Simulation summary

We ran GGA-PBEsol on LaFeGe$_{3}$ [I4mm] and found that its density of states within about 0.4 eV of the Fermi level is 0.505 states/eV per atom. When LaNiSnN [P4/nmm] is calculated with HSE, the density of states within about 0.4 eV of the Fermi level is 0.301 states/eV per atom. We ran r²SCAN on HfZrN [P2/m] and found that its density of states within about 0.4 eV of the Fermi level is 0.633 states/eV per atom. We ran BEEF-vdW on HfZr$_{2}$N [Cmc2$_{1}$] and found that its density of states within about 0.4 eV of the Fermi level is 0.686 states/eV per atom. When TiTaWCo [F-43m] is calculated with r²SCAN+rVV10, the density of states within about 0.4 eV of the Fermi level is 0.559 states/eV per atom. When Sr2AgHgBi2 [P3m1] (1 + 1 superlattice) is calculated with HSE, the density of states within about 0.4 eV of the Fermi level is 0.331 states/eV per atom and the highest zone-centre vibration of the computed cell is 123.6 cm⁻¹. We ran GGA-PBEsol on Co$_{8}$NiPd [Pmmm] (1 + 1 superlattice) and found that its density of states within about 0.4 eV of the Fermi level is 1.106 states/eV per atom, its spin polarisation near the Fermi level is -63.35 % and its largest spin moment on one atom is 1.704 μB. When RuSb [Pnma] is calculated with r²SCAN, the density of states within about 0.4 eV of the Fermi level is 0.819 states/eV per atom. When Mo2BC2 [Imm2] is calculated with optPBE-vdW, the density of states within about 0.4 eV of the Fermi level is 0.527 states/eV per atom. We ran OFR2 on HgGeBiSb [I2$_{1}$2$_{1}$2$_{1}$] (1 + 1 superlattice) and found that its density of states within about 0.4 eV of the Fermi level is 0.174 states/eV per atom. We ran HSE on VAgAu [Cm] (1 + 1 superlattice) and found that its density of states within about 0.4 eV of the Fermi level is 0.301 states/eV per atom. When Ta$_{3}$Ru [Cmcm] is calculated with HSE, the density of states within about 0.4 eV of the Fermi level is 0.453 states/eV per atom.